First-principles data

Q: What does MACE-MPA-0 (machine-learned potential) give for PdAg [P-6m2]?
A: The heat of formation is -0.05 eV/atom.

Task: estimate the LDA result for SrSn4Se2S3 [Immm] (remark: doubtful: it includes the strain energy of another functional's geometry).
Answer: heat of formation -0.78 eV/atom

Q: What does AM05 give for GaY2Ag [Fm-3m]?
A: The heat of formation is -0.51 eV/atom.

Task: estimate the optB86b-vdW result for Ba₃Li₂Zn [P4/mmm, tetragonal] (remark: doubtful: it includes the strain energy of another functional's geometry).
Answer: heat of formation -0.05 eV/atom

Task: estimate the optB86b-vdW result for ordered GaAs₀.₈Sb₀.₂ [I4̄m2, tetragonal] (remark: doubtful: it includes the strain energy of another functional's geometry).
Answer: heat of formation -0.25 eV/atom

Task: estimate the HSE06 result for BeTe [Fm-3m] (remark: doubtful: it includes the strain energy of another functional's geometry).
Answer: heat of formation 0.09 eV/atom

Q: What does MS0 give for Sc₂SnTe [R3m, rhombohedral]?
A: The heat of formation is -0.87 eV/atom.

Q: What does r²SCAN give for SrSn2 [Pnma]?
A: The heat of formation is -0.55 eV/atom.

Q: What does r²SCAN give for LuIn₃GaN₅ [R3m, rhombohedral]?
A: The heat of formation is -0.48 eV/atom.

Task: estimate the PBEsol result for LiYAuIn [F4̄3m, cubic].
Answer: heat of formation -0.69 eV/atom

Task: estimate the HSE06 result for Ba₂Mg₂P₂O [I4/mmm, tetragonal].
Answer: heat of formation -1.51 eV/atom

Q: What does PET-OMAD-S (machine-learned potential) give for molybdenum monophosphide [Fm3̄m, cubic]?
A: The heat of formation is -0.05 eV/atom.

Task: estimate the mBEEF result for SrPt₂Hg₃ [P6/mmm, hexagonal].
Answer: heat of formation -0.35 eV/atom

Q: What does PBEsol+D3(BJ) give for CdZnTe2 [I-42d]?
A: The heat of formation is -0.30 eV/atom.

Q: What does TPSS give for ordered Cd₀.₇₅Hg₀.₂₅Se [R3m, rhombohedral] (remark: doubtful: it includes the strain energy of another functional's geometry)?
A: The heat of formation is -0.49 eV/atom.

Q: What does HSE06 give for BiScO₂S [P4mm, tetragonal] (remark: doubtful: it includes the strain energy of another functional's geometry)?
A: The heat of formation is -2.07 eV/atom.